Q: What does r2SCAN meta-GGA give for the (211) surface plane of Zn3MgO4 in Pm-3m?
A: The surface energy per unit area is 1.43 J/m².

Task: estimate the r2SCAN meta-GGA result for the (100) surface plane of IrSbTe in P213.
Answer: surface energy per unit area 1.05 J/m²

Task: estimate the r2SCAN meta-GGA result for the (112) surface of ScRuSi in Pnma.
Answer: surface energy per unit area 1.82 J/m²

Task: estimate the r2SCAN meta-GGA result for the (11-2) surface plane of Ti4Ca4O11 in P1.
Answer: surface energy per unit area 1.17 J/m²

Q: What does r2SCAN meta-GGA give for the (112) surface plane of Al5FeHo in P4/mmm?
A: The surface energy per unit area is 1.64 J/m².

Task: estimate the r2SCAN meta-GGA result for the (113) surface plane of Ga2TaHf3 in Fmm2.
Answer: surface energy per unit area 2.17 J/m²

Task: estimate the r2SCAN meta-GGA result for the (1-12) surface plane of Mn3NiY4O12 in P-1.
Answer: surface energy per unit area 1.30 J/m²

Q: What does r2SCAN meta-GGA give for the (01-15) surface plane of magnesium zirconate in R3c?
A: The surface energy per unit area is 1.78 J/m².

Task: estimate the r2SCAN meta-GGA result for the (113) surface plane of AlMo3V4 in P4/mmm.
Answer: surface energy per unit area 2.75 J/m²

Q: What does r2SCAN meta-GGA give for the (111) surface plane of Ru2Ba2O7 in Fd-3m?
A: The surface energy per unit area is 0.39 J/m².

Task: estimate the r2SCAN meta-GGA result for the (11-23) surface plane of InGd3O6 in R-3.
Answer: surface energy per unit area 1.24 J/m²

Q: What does r²SCAN+rVV10 give for the (111) surface plane of Pb2TiO7Se2ClF in P21?
A: The surface energy per unit area is 0.57 J/m².

Task: estimate the r²SCAN+U result for the (0001) surface plane of TaFeMn2O6 in R3.
Answer: surface energy per unit area 0.88 J/m²

Q: What does r²SCAN+rVV10 give for the (100) surface of Hg2ZnTeS2 in Cmc21?
A: The surface energy per unit area is 0.32 J/m².

Q: What does r2SCAN meta-GGA give for the (100) surface plane of Al5Sc3O12 in Ia-3d?
A: The surface energy per unit area is 1.74 J/m².

Q: What does r²SCAN+U give for the (210) surface plane of perovskite RhTbO3?
A: The surface energy per unit area is 2.06 J/m².